| Formula | Symmetry | Functional | Remark | Result | lab value |
|---|---|---|---|---|---|
| Pt8In | I4/mmm | SevenNet-0 (machine-learned potential) | - | single-crystal elastic constant C44 60.52 GPa; Hill-averaged Poisson ratio 0.418; polycrystalline longitudinal sound velocity 3.861 km/s; aggregate shear-wave velocity V$_S$ 1.452 km/s; Debye temperature from elastic constants 194.0 K | - |
| GeSi3C3Sn | P3m1 | PET-OMAD-S (machine-learned potential) | - | single-crystal elastic constant C44 77.13 GPa; Hill-averaged Poisson ratio 0.261; Vickers hardness (empirical model) 11.88 GPa | - |
| Ta3Mo2Rh | P4/mmm | MACE-MPA-0 (machine-learned potential) | - | single-crystal elastic constant C44 75.13 GPa; Hill-averaged Poisson ratio 0.338; polycrystalline longitudinal sound velocity 5.183 km/s; aggregate shear-wave velocity V$_S$ 2.567 km/s; Debye temperature from elastic constants 335.8 K | - |
| Fe-Co compound Fe$_3$Co$_2$ | I4/mmm, no. 139 | EAM (force field) | - | single-crystal elastic constant C44 127.0 GPa; Hill-averaged Poisson ratio 0.329; polycrystalline longitudinal sound velocity 5.796 km/s; aggregate shear-wave velocity V$_S$ 2.927 km/s; Debye temperature from elastic constants 433.7 K | - |
| yttrium scandium aluminum oxide Y$_2$ScAlO$_6$ | R$\bar{3}$, no. 148 | MACE-MPA-0 (machine-learned potential) | - | single-crystal elastic constant C44 58.97 GPa; Hill-averaged Poisson ratio 0.277; polycrystalline longitudinal sound velocity 7.035 km/s; aggregate shear-wave velocity V$_S$ 3.908 km/s; Debye temperature from elastic constants 571.0 K | - |
| zirconium tungsten silicide Zr$_2$WSi$_2$ | P4/mbm, no. 127 | PET-OMat-S (machine-learned potential) | - | single-crystal elastic constant C44 128.3 GPa; Hill-averaged Poisson ratio 0.217; polycrystalline longitudinal sound velocity 6.223 km/s; aggregate shear-wave velocity V$_S$ 3.743 km/s; Debye temperature from elastic constants 478.3 K | - |
| Fe-Pd-Ni compound Fe$_4$Pd$_4$Ni$_5$ | I4/m, no. 87 | EAM (force field) | - | single-crystal elastic constant C44 79.55 GPa; Hill-averaged Poisson ratio 0.368; polycrystalline longitudinal sound velocity 4.655 km/s; aggregate shear-wave velocity V$_S$ 2.125 km/s; Debye temperature from elastic constants 307.0 K | - |
| δ-TaNO | - | DFT (r2SCAN) | - | single-crystal elastic constant C44 49.72 GPa; Hill-averaged Poisson ratio 0.349; polycrystalline longitudinal sound velocity 6.018 km/s; aggregate shear-wave velocity V$_S$ 2.895 km/s; Debye temperature from elastic constants 410.5 K | - |
| Ca-Zn-Al compound CaZn$_2$Al$_2$ | P4/nmm, no. 129 | PET-OMat-S (machine-learned potential) | - | single-crystal elastic constant C44 30.38 GPa; Hill-averaged Poisson ratio 0.312; polycrystalline longitudinal sound velocity 4.871 km/s; aggregate shear-wave velocity V$_S$ 2.544 km/s; Debye temperature from elastic constants 313.7 K | - |
| CaPtGe | P-62m | PET-OMat-S (machine-learned potential) | - | single-crystal elastic constant C44 41.76 GPa; Hill-averaged Poisson ratio 0.330; polycrystalline longitudinal sound velocity 3.879 km/s; aggregate shear-wave velocity V$_S$ 1.955 km/s; Debye temperature from elastic constants 240.3 K | - |
| CdCaPH | P6$_3$mc, no. 186 | PET-MAD-S 1.6 (machine-learned potential) | - | single-crystal elastic constant C44 38.18 GPa; Hill-averaged Poisson ratio 0.220; polycrystalline longitudinal sound velocity 4.974 km/s; aggregate shear-wave velocity V$_S$ 2.979 km/s; Debye temperature from elastic constants 367.7 K | - |
| RuRh4 | I4/m | SevenNet-0 (machine-learned potential) | - | single-crystal elastic constant C44 67.56 GPa; Hill-averaged Poisson ratio 0.411; polycrystalline longitudinal sound velocity 5.050 km/s; aggregate shear-wave velocity V$_S$ 1.962 km/s; Debye temperature from elastic constants 273.6 K | Rh0.8Ru0.2 (alloy, Fm-3m): Debye temperature = 454.7 K (calorimetric, from 1.4 to 4.2 K data, low-temperature specific heat) |
| Co4Pt2Cu | R-3m | PET-OMat-S (machine-learned potential) | - | single-crystal elastic constant C44 77.06 GPa; Hill-averaged Poisson ratio 0.294; polycrystalline longitudinal sound velocity 4.977 km/s; aggregate shear-wave velocity V$_S$ 2.689 km/s; Debye temperature from elastic constants 382.9 K | - |
| Y-Rh-Ag-Ga compound Y$_3$RhAg$_2$Ga$_3$ | P$\bar{6}$2m, no. 189 | MACE-MPA-0 (machine-learned potential) | - | single-crystal elastic constant C44 41.36 GPa; maximum phonon frequency at Γ (simulation cell) 185.6 cm⁻¹; Hill-averaged Poisson ratio 0.324; polycrystalline longitudinal sound velocity 4.113 km/s; aggregate shear-wave velocity V$_S$ 2.099 km/s; Debye temperature from elastic constants 253.9 K | - |
| zirconium niobium molybdenum nitride ZrNb$_2$MoN$_4$ | P3m1, no. 156 | PET-MAD-S 1.6 (machine-learned potential) | - | single-crystal elastic constant C44 147.5 GPa; Hill-averaged Poisson ratio 0.237; polycrystalline longitudinal sound velocity 7.448 km/s; aggregate shear-wave velocity V$_S$ 4.373 km/s; Debye temperature from elastic constants 652.7 K | - |
| Ru-Ag-Cu compound RuAgCu$_2$ | P3m1, no. 156 | DFT (r2SCAN) | doubtful | single-crystal elastic constant C44 41.65 GPa; Hill-averaged Poisson ratio 0.341; polycrystalline longitudinal sound velocity 4.865 km/s; aggregate shear-wave velocity V$_S$ 2.392 km/s; Debye temperature from elastic constants 334.2 K | - |
| V$_3$Ta$_3$SiGe$_2$ | P$\bar{6}$2m, no. 189 | SevenNet-l3i5 (machine-learned potential) | - | single-crystal elastic constant C44 86.47 GPa; maximum phonon frequency at Γ (simulation cell) 354.1 cm⁻¹; mixing energy relative to TaVGe and TaVSi in the P$\bar{6}$2m structure -22.74 meV per atom; Hill-averaged Poisson ratio 0.346; polycrystalline longitudinal sound velocity 4.878 km/s; aggregate shear-wave velocity V$_S$ 2.368 km/s | - |
| strontium magnesium hydride SrMg$_2$H$_6$ | P$\bar{3}$1m, no. 162 | PET-OMat-S+D3(BJ) (machine-learned potential) | - | single-crystal elastic constant C44 24.45 GPa; Hill-averaged Poisson ratio 0.280; polycrystalline longitudinal sound velocity 5.596 km/s; aggregate shear-wave velocity V$_S$ 3.096 km/s; Debye temperature from elastic constants 440.7 K | - |
| hafnium molybdenum nitride HfMoN$_2$ | P$\bar{6}$m2, no. 187 | PET-OMAD-S (machine-learned potential) | - | single-crystal elastic constant C44 150.1 GPa; Hill-averaged Poisson ratio 0.253; polycrystalline longitudinal sound velocity 6.622 km/s; aggregate shear-wave velocity V$_S$ 3.809 km/s; Debye temperature from elastic constants 572.2 K | - |
| Pt-Au-Cu-Pd compound Pt$_2$AuCuPd$_4$ | I4/mmm, no. 139 | PET-OMAD-S (machine-learned potential) | - | single-crystal elastic constant C44 87.41 GPa; maximum phonon frequency at Γ (simulation cell) 232.9 cm⁻¹; mixing energy relative to Pt$_2$AuCu$_5$ and Pt$_2$AuPd$_5$ in the I4/mmm structure -1.409 meV per atom; Hill-averaged Poisson ratio 0.381; polycrystalline longitudinal sound velocity 4.284 km/s; aggregate shear-wave velocity V$_S$ 1.881 km/s | - |
| Ba-Ni-Ga compound BaNi$_2$Ga$_2$ | I4/mmm, no. 139 | PET-OMat-S (machine-learned potential) | - | single-crystal elastic constant C44 32.32 GPa; Hill-averaged Poisson ratio 0.321; polycrystalline longitudinal sound velocity 3.267 km/s; aggregate shear-wave velocity V$_S$ 1.676 km/s; Debye temperature from elastic constants 207.1 K | - |
| CaCsHCl$_2$ | P4/mmm, no. 123 | HISS | - | single-crystal elastic constant C44 15.88 GPa; Hill-averaged Poisson ratio 0.244; polycrystalline longitudinal sound velocity 4.052 km/s; aggregate shear-wave velocity V$_S$ 2.358 km/s; Debye temperature from elastic constants 258.5 K | - |
| HgGe$_2$S$_2$ | R$\bar{3}$m, no. 166 | PET-OMAD-S (machine-learned potential) | - | single-crystal elastic constant C44 5.89 GPa; Hill-averaged Poisson ratio 0.253 | - |
| tin platinum sulfide Sn$_3$PtS$_8$ | R$\bar{3}$m, no. 166 | MACE-MPA-0+D3(BJ) (machine-learned potential) | - | single-crystal elastic constant C44 9.81 GPa; Hill-averaged Poisson ratio 0.268 | - |